compound, system, theory, remark, "log10 of the prefactor in s⁻¹ (including the zero-point term, 900 °C)"
organosilicate glass (SiCOH) with two methyl groups to three Si (modelled as Si27C18O45H54), "reaction Si-O + H2O → Si-OH + H-O of one molecule with one Si-O bond, at one 1.63 Å bond picked for a low transition state, with the attacked Si bonded to 4 O, and the leaving O to 2 Si at an angle of 126° to the bond", transition-state theory on r2SCAN+rVV10, not checked against measurements; the glass is a bond-switching model; no tunnelling or back reaction, 11.8